r²SCAN run on Fe3Ga (space group Immm) finished: site-projected magnetic moment of Ga = -0.12 Bohr magnetons
r²SCAN run on YPu4O10 (space group I4/m) finished: site-projected magnetic moment of Pu = 3.51 Bohr magnetons
r²SCAN run on TiFe2Co3 (space group Cmmm) finished: site-projected magnetic moment of Ti = -0.32 Bohr magnetons
r²SCAN run on MnCu3 (space group Pmmn) finished: site-projected magnetic moment of Mn = 3.85 Bohr magnetons
r²SCAN run on Ca2LaMg (space group P4mm) finished: site-projected magnetic moment of La = 0.38 Bohr magnetons
r²SCAN run on Y6In2C (space group Fm-3m) finished: site-projected magnetic moment of Y = 0.06 Bohr magnetons, site-projected magnetic moment of C = -0.06 Bohr magnetons
r2SCAN+U run on Ca2Mn2Si4O11(OH)4·2H2O (space group C2) finished: site-projected magnetic moment of Mn = 3.37 Bohr magnetons
r²SCAN run on ZrTa3Fe8 (space group R3m) finished: site-projected magnetic moment of Zr = -0.49 Bohr magnetons
r2SCAN+rVV10 run on Na4ScPu3Se8 (space group R-3m) finished: site-projected magnetic moment of Sc = 0.04 Bohr magnetons, site-projected magnetic moment of Pu = 4.81 Bohr magnetons
r2SCAN+U run on Ba2MnScO6 (space group Fm-3m) finished: site-projected magnetic moment of Mn = 2.54 Bohr magnetons, site-projected magnetic moment of O = 0.17 Bohr magnetons
r2SCAN+rVV10 run on Ba2CeInSe5 (space group Cmc21) finished: site-projected magnetic moment of Ce = 1.00 Bohr magnetons
r2SCAN+U run on Na2CaUO4 (space group P2/m) finished: site-projected magnetic moment of U = 1.62 Bohr magnetons
r²SCAN run on Zr2Ni5Rh (space group Pbam) finished: site-projected magnetic moment of Rh = 0.05 Bohr magnetons
r²SCAN run on CoIr5Ga6 (space group Cmmm) finished: site-projected magnetic moment of Co = 1.30 Bohr magnetons
r2SCAN+rVV10 run on C22H24CuN14O6 (space group P-1) finished: site-projected magnetic moment of Cu = 0.66 Bohr magnetons
r2SCAN+rVV10 run on Rb3Pu3VS8 (space group R-3m) finished: site-projected magnetic moment of Pu = 4.51 Bohr magnetons, site-projected magnetic moment of V = 1.83 Bohr magnetons